First-principles data

With r²SCAN, we obtain for the (11$\bar{2}$0) surface of dicalcium nitride (Ca$_2$N) [R$\bar{3}$m] (5.3 Å film) a specific surface energy of 0.99 J/m2.
Calculations on N3 Sc2 Y1 [C2/m] with r²SCAN yield a calculated largest energy gap near the Fermi level of 0.415 eV and a calculated energy gap between occupied and unoccupied states of 0.415 eV.
Calculations on a two-dimensional structure of rhombohedral antimony triiodide (2 layers) with PET-OMat-S+D3(BJ) (machine-learned potential) yield a cleaving energy of 0.22 J/m2.
Calculations on Mn1 O4 Ti2 [Fd$\bar{3}$m] with MACE-MPA-0 (machine-learned potential) yield an atomic volume of 11.6 Å³ per atom.
Calculations on a neutral vacancy on the carbon sublattice (V$_\text{C}$) (next to 3 Ta and 3 Zr) in C3 Ta2 Zr1 [P$\bar{3}$m1] (24-atom cell, from the pure elements) with LDA (remark: doubtful: it includes the strain energy of another functional's geometry) yield a formation energy E$_f$ of 1.31 eV.
With optB88-vdW, we obtain for a neutral vacancy on the strontium sublattice (V$_\text{Sr}$) in cubic strontium titanate [Pm$\bar{3}$m] (40-atom cell) (remark: doubtful) a net magnetic moment of the simulation cell (spin only) of 0.102 μ_B and a largest local magnetic moment (spin contribution) of 0.005 μ_B.
With r²SCAN, we obtain for C1 Hf1 Mo1 N1 [P3m1] an average DOS within approximately ±0.4 eV of the Fermi level of 0.360 states/eV per atom.
With PET-OMAD-S (machine-learned potential), we obtain for ordered Sn$_{0.5}$Si$_{0.5}$O$_2$(100) surface [P$\bar{4}$2$_1$m] (6.8 Å film) a specific surface energy of 1.07 J/m2.
With PBEsol, we obtain for a neutral indium antisite on the gallium site (In$_\text{Ga}$) (site 5 of 5) in ordered In$_{0.375}$Ga$_{0.625}$N [P3m1] (48-atom cell, from the pure elements) a formation energy E$_f$ of 1.10 eV.
With PBE, we obtain for Ag3 Bi1 In2 O6 [C2/m] an atomic volume of 16.8 Å³ per atom.
Calculations on the (101) surface of diiron boride (Fe$_2$B) [I4/mcm] (6.4 Å film) with PBE yield an E$_{vac}$ − E$_F$ of 3.94 eV. As measured, Fe2B (I4/mcm) has a work function of 3.3 eV.
With LDA, we obtain for ordered Sr$_{0.6}$Ca$_{0.4}$O(010) surface [C2/m] (3.5 Å film) an average nearest-neighbour interatomic distance of 2.191 Å, a distance between the top and bottom atomic planes of the slab of 1.901 Å and a minimum distance between any two atoms of 2.131 Å.
With MACE-MPA-0+D3(BJ) (machine-learned potential), we obtain for ordered Ga$_{0.25}$Al$_{0.75}$As$_{0.75}$Sb$_{0.25}$(010) surface [Cm] (6.1 Å film) a specific surface energy of 0.80 J/m2.
With LDA, we obtain for Ag1 Cu5 Sn2 [Pmm2] an average DOS within approximately ±0.4 eV of the Fermi level of 0.263 states/eV per atom.
With r²SCAN, we obtain for C3 Si1 [C2] (remark: doubtful) a ΔE$_{mix}$ vs. P43212 Si and P43212 C of 174 meV per atom.
With PBEsol, we obtain for GeTi3O8 [R3m] an atomic volume of 23.4 Å³ per atom.
Calculations on a two-dimensional structure of Bi3 Sb1 Te6 [Pm] (1 layer) with LDA yield a conduction-band effective mass of 0.09 mₑ.
With r²SCAN, we obtain for a neutral vacancy on the aluminum sublattice (V$_\text{Al}$) in Al2 N1 P1 [R$\bar{3}$m] (28-atom cell) an average DOS within approximately ±0.4 eV of the Fermi level of 0.109 states/eV per atom.
Calculations on a two-dimensional structure of ordered W$_{0.5}$Mo$_{0.5}$Te$_2$ [Pmma] (1 layer) with HSE06@PBE yield a calculated bandgap of 1.62 eV.
Calculations on a thin film exposing the (010) face of ordered Hf$_{0.5}$Zr$_{0.5}$O$_2$ (about 10 Å thick (on the ordered crystal's own axes)) with HSE06@PBE yield an ionization energy of 8.24 eV.
Calculations on ordered Ga$_{0.25}$Al$_{0.75}$P$_{0.25}$As$_{0.75}$(010) surface [Cm] (4.0 Å film) with PBEsol+D3(BJ) yield an ionization energy of 5.59 eV.
Calculations on a neutral Mg-on-Cd antisite in MgCdSSe [Pmm2] (32-atom cell, from the pure elements) with PBE+D3 (remark: doubtful: it includes the strain energy of another functional's geometry) yield a formation energy E$_f$ of -1.48 eV.
With PBE+D3(BJ), we obtain for Hg2Zn3S4Se [R3m] a hole effective mass m$_h$* harmonically averaged over directions of 0.232 mₑ.
With PBEsol, we obtain for Re2 Ti1 [P6$_3$/mmc] a C$_{33}$ of 415.4 GPa, a C$_{44}$ of 63.14 GPa, a highest Γ-point phonon frequency of the simulation cell of 281.0 cm^-1, a ν$_{VRH}$ of 0.380, a longitudinal wave velocity of the polycrystalline aggregate of 5.052 km/s and a polycrystalline shear wave velocity of 2.223 km/s.